First-principles data

r2SCAN+rVV10 run on Pa-3 PtAs2(100)/Amm2 KNbO3(010) finished: work per unit area to separate the interface into two free surfaces = 0.50 J/m^2, shortest film–substrate distance = 1.81 angstrom, interface dipole Δ = 0.96 eV